Simulation summary

P-copper tungsten sulfide, -3% biaxial strain in the (001) plane
functional: PBE+D3(BJ)
remark: without LO-TO splitting
highest optical phonon frequency at Γ: 451 1/cm

SbVO4 [Cmmm]
functional: HSE03
magnetization M: 0.3 μB per atom